Computed values

NH<sub>2</sub>NH adsorbed on Mo(110) with a precoverage of 7.1 CO nm⁻², periodic surface cell of 1.12 square nanometres | optB88-vdW//rev-vdW-DF2 (remark: the same calculation in rev-vdW-DF2 missed its lab check on clean surfaces) | reaction energy of formation from gaseous NH<sub>3</sub> and gaseous H<sub>2</sub>: -0.67 eV | change in adsorbate binding energy from the clean surface (positive = weakened, negative = strengthened): -0.27 eV